Computed values

When the reaction Si-O + HF → Si-F + H-O of one molecule with one Si-O bond in SiO2 glass (encounter complex before reaction at one typical 1.63 Å bond, first shell of attacked Si: 4 O, of departing O: 2 Si, angle at O 126°) is calculated with r2SCAN+rVV10 (remark: a learned potential made the glass), the partial charge of the attacked silicon from Bader analysis is 3.26 e, the net Bader charge on the departing O is -1.63 e, the Bader charge of the fluorine from the molecule is -0.78 e and the QTAIM charge of the transferred H atom is 0.74 e. When Br_O in ZnO (Δμ_i = 0 for all elements, relative to the elemental phases) is calculated with r2SCAN with HSE06 band edges (remark: not converged with the cell's size; not checked against measurements), the defect formation energy at mid-gap is 1.73 eV and the q minimizing the formation energy E_f(q) at E_F = E_g/2 above the VBM is 1 e. When the bimolecular gas-phase exchange RhCl(CO)2 + Al(CH3)3 → Rh(CH3)(CO)2 + Al(CH3)2Cl is calculated with CCSD(T)//ωB97X-D3(BJ) (remark: not checked against measurements), the Δ_rH(298 K) is -34.7 kJ/mol. We ran r2SCAN on GB diffusion of Ge in fcc Cu, Σ9 (221)[1-10] symmetric tilt boundary (remark: this method missed its lab check) and found that its activation energy for diffusion along [1-10] (including any defect formation energy) is 1.00 eV, its activation energy for diffusion along [11-4] (including any defect formation energy) is 1.09 eV, its activation energy difference relative to bulk diffusion, along the easiest direction is -0.75 eV and its difference between grain-boundary and bulk activation energies plus segregation energy (lowest-barrier direction) is -0.99 eV. When the F-43m phase of SiGe with In-for-Si substitution at 6.25% of the Si positions (doping level 1.5×10²¹ cm⁻³) (chemically ordered alloy, periodic neutral impurities, r2SCAN lattice of the undoped host, spin-orbit coupling neglected) is calculated with TASK on r2SCAN geometries (remark: not checked against measurements), the E_c(L) − E_CBM in the undoped host is 0.541 eV. When Sn_B in BN [F-43m] (in the q = +1 charge state) is calculated with r2SCAN, the diagonal element of the isotropic on-site force-constant matrix of Sn is 47.5 eV/Å². We ran harmonic transition-state theory on RPBE//rev-vdW-DF2 on the reaction Al(CH2CHCH2)(N(CH3)2)2* → Al(CH2CHCH2)(N(CH3)2)* + N(CH3)2* on Al/Co-terminated CoAl(110) and found that its common logarithm of the rate constant of the back reaction in s⁻¹ per site, at 300 °C and unit coverages is 11.0 and its log₁₀ of the surface reaction probability per collision from the gas phase at 300 °C is -2.3. When SiH3(NiPr2) adsorbed on the clean TiN(100) surface (molecular adsorbate, areal density 0.86 nm⁻²) is calculated with vdW-DF2, the shortest interfacial Si-N bond, adsorbate Si to substrate N is 1.79 Å. We ran transition-state theory on rev-vdW-DF2//r2SCAN+rVV10 on the ligand transfer F* + SiCl3(CH3) → Cl* + SiFCl2(CH3), which hands Cl to a top Hf atom (originally bonded to 5 F and 3 O) on fluorine-terminated m-HfO2(-111) with a F surface density of 18.3 nm⁻² (A = 1.31 nm² per surface cell) (remark: r2SCAN+rVV10 missed its lab check on barriers; the products lie above the transition state; the starting site has a lower form; the surface is metastable, as it has a lower form) and found that its log10 of the pseudo-first-order rate constant in s⁻¹ per free site, from the gas at 1 Torr and 150 °C is -9.5, its log10 of the pseudo-first-order rate constant in s⁻¹ per free site, from the gas at 1 Torr and 250 °C is -7.7, its log10 of the pseudo-first-order rate constant in s⁻¹ per free site, from the gas at 1 Torr and 350 °C is -6.5, its log10 k (k in s⁻¹) at 150 °C, starting from the adsorbed state is -1.8, its log10 k (k in s⁻¹) at 250 °C, starting from the adsorbed state is 0.6 and its log10 k (k in s⁻¹) at 350 °C, starting from the adsorbed state is 2.3. We ran ωB97X-D3(BJ) on gaseous PtCl2(CO)2⁻ (doublet, anion of: dicarbonyldichloroplatinum) and found that its lowest Hirshfeld atomic spin density among the Cl atoms is 0.04, its most positive spin population of an individual chlorine atom from Hirshfeld analysis is 0.11, its lowest net spin N_α − N_β on one CO ligand (Hirshfeld partitioning) is 0.03 and its highest Hirshfeld spin population on one carbonyl ligand is 0.53. When Nb_Si in 3C-SiC (lowest formation energy configuration for each q) is calculated with DD-r2SCAN (remark: not checked against measurements), the relaxation volume in charge state +1 with the Fermi level at the valence band maximum is 7.3 Å^3, the relaxation volume ΔV_rel of the +1 charge state, Fermi energy at the conduction band edge is 7.0 Å^3, the linear strain dependence of the formation energy under in-plane biaxial tension on (001), defect charge +1, Fermi level pinned at the valence band edge is -143 meV/% and the dE_f/dε (uniaxial stress ∥ [110], tensile ε > 0, q = +1, E_F = E_VBM) is -76 meV/%. When an adlayer of CO on Si-terminated CoSi2(111) (1.12 nm² cell) is calculated with r2SCAN+rVV10//rev-vdW-DF2 (remark: not checked against measurements; at best metastable in rev-vdW-DF2; a forced packing, past saturation), the average chemisorption or physisorption energy per adsorbate at 13.5 per nm², negative if bound is -0.73 eV.